First-principles data

Calculations on the (010) surface of MgMnZn6 (space group Amm2) (12.4 Å film) with r²SCAN (remark: doubtful) yield an electron work function of 3.9 eV.

With r²SCAN, we obtain for a (100) slab of Hg5S3Se2 (space group C2) (4.7 Å thick) (remark: doubtful: it includes the strain energy of another functional's geometry) an E_surf of 0.3 J m-2.